Computed values

| Compound | Symmetry | Case | experiment | Functional | Remark | Result |
|---|---|---|---|---|---|---|
| pseudobrookite-type Al$_2$TiO$_5$ | - | - | - | DD-r2SCANH | - | calculated smallest direct gap 6.182 eV |
| ZrNiSi$_4$ | R$\bar{3}$m, No. 166 | - | - | HSE12s | - | calculated band gap 0.00 eV |
| Ca$_2$PdIn | P4/mmm, No. 123 | - | - | PET-MAD-S 1.6 (machine-learned potential) | without LO-TO splitting | top optical phonon 220 cm⁻¹ |
| B4AlPSb4 | R3m | - | - | DFT (r2SCAN) | - | lowest optical phonon at the zone centre (negative if imaginary) 44.66 cm⁻¹ |
| Ti$_4$Mo | I4/m, No. 87 | - | - | DFT (PBEsol) | - | lowest optical phonon at the zone centre (negative if imaginary) 86.70 cm⁻¹ |
| Ge2Si2C | R3m | +1.2% biaxial strain in the (0001) plane | - | DFT (PBEsol) | - | density of states within about 0.2 eV of the Fermi level 0.142 states/eV per atom; energy relative to the unstrained cell 2.380 meV/atom; mean in-plane stress, positive in tension 1.986 GPa |
| Rb$_2$CdZrO$_4$ | I$\bar{4}$, No. 82 | - | - | hybrid DFT (HSE06) | - | volume 20.5 Å³ per atom |
| ZnHgIn$_2$F$_{10}$ | P$\bar{1}$, No. 2 | - | - | DD-RSH-CAM | - | calculated band gap 7.82 eV |
| Ta$_2$Ga$_5$Co | C222, No. 21 | - | - | PBEsol+DMFT | - | largest lasting moment of a d shell in the paramagnet 0.812 μB; largest instantaneous moment of a d shell 1.622 μB; mass enhancement of the quasiparticles 1.717 |
| Pb$_3$SiGe$_4$ | Amm2, No. 38 | - | - | AM05 | - | energy of formation 0.30 eV per atom |
| YAu2In2 | I4/mmm | - | - | hybrid DFT (HSE06) | - | calculated band gap 0.00 eV |
| LuOH | R$\bar{3}$m, No. 166 | - | - | MACE-MPA-0 (machine-learned potential) | - | volume 11.4 Å³ per atom |
| GaAl$_2$N$_3$ | P3m1, No. 156 | -1% uniaxial strain along [0001] | - | DFT (r2SCAN) | - | lattice constant a 3.126 Å; lattice constant c 7.570 Å; density 4.295 g/cm³; mean distance to the nearest neighbour 1.889 Å; shortest distance from Ga to its first shell of neighbours 1.927 Å; longest distance from Ga to its first shell of neighbours 1.949 Å |
| Y6InBiO2 | Fm-3m | -0.5% uniaxial strain along [110] | - | DFT (LDA) | - | density of states within about 0.2 eV of the Fermi level 0.852 states/eV per atom; energy relative to the unstrained cell 0.143 meV/atom; uniaxial stress, positive in tension -0.480 GPa |
| Sn$_3$Si$_2$Ge$_2$C$_3$ | Cm, No. 8 | - | - | AM05 | - | energy of formation 0.48 eV per atom |
| MgInAlO$_4$ | Imma, No. 74 | - | - | DFT (PBEsol) | - | bulk modulus 159 GPa |
| WFe$_2$Ni | I4/mmm, No. 139 | - | - | OFR2 | - | density of states within about 0.2 eV of the Fermi level 0.853 states/eV per atom; mean Fermi velocity 3.313 10⁵ m/s; spin polarisation near the Fermi level -43.07 %; largest spin moment on one atom 1.691 μB |
| MgZrRuAg | P4mm | - | - | DFT (r2SCAN) | - | density of states within about 0.2 eV of the Fermi level 0.493 states/eV per atom; mean Fermi velocity 4.496 10⁵ m/s; Drude plasma energy (mean over directions) 4.247 eV; Drude plasma energy (in the basal plane) 3.905 eV; Drude plasma energy (along c) 4.859 eV; resistivity times mean free path, ρλ (mean over directions) 15.69 10⁻¹⁶ Ω m² |
| ZrTiN2 | R-3m | - | - | DFT (r2SCAN) | - | resistivity times mean free path, ρλ (in the basal plane) 7.180 10⁻¹⁶ Ω m²; resistivity times mean free path, ρλ (along c) 6.739 10⁻¹⁶ Ω m² |
| ZrTiN$_2$O | Fmm2, No. 42 | - | - | DFT (PBEsol) | doubtful: it relaxed to a cell whose proportions differ from the given one's by over 8% | mean electronic relative permittivity 7.366; long-wavelength refractive index (mean over directions) 2.714 |
| SiP | P-3m1 | - | SiP (Cmc21): formation enthalpy = -62 kJ/mol (298 K, relative to white phosphorus) | rev-vdW-DF2 | - | energy of formation -0.14 eV per atom |
| CaInSiH | P3m1, No. 156 | on the lattice of CaInGeH | - | PET-MAD-S 1.6 (machine-learned potential) | - | lowest optical phonon at the zone centre (negative if imaginary) 118.9 cm⁻¹ |
| Ti$_2$Te | P6$_3$/mmc, No. 194 | on the lattice of Pt2Te | - | SOGGA | - | net moment 0.47 μB per atom |
| PdAu$_2$Sn$_4$ | R$\bar{3}$m, No. 166 | +2% uniaxial strain along [0001] | - | DFT (PBEsol) | - | density of states within about 0.2 eV of the Fermi level 0.417 states/eV per atom; energy relative to the unstrained cell 1.709 meV/atom; uniaxial stress, positive in tension 1.250 GPa |